Simulation summary

InGaZnO4 in the amorphous state, Ga atom (bonded to 4 O at 1.84 to 1.87 Å) (the 3rd highest in coupling of 3 such), defect-free quenched configuration #8 by LAK on r²SCAN geometries (remark: such values missed their lab check; a learned potential made the glass) => ⁷¹Ga quadrupole coupling constant (C_Q) -9.0 MHz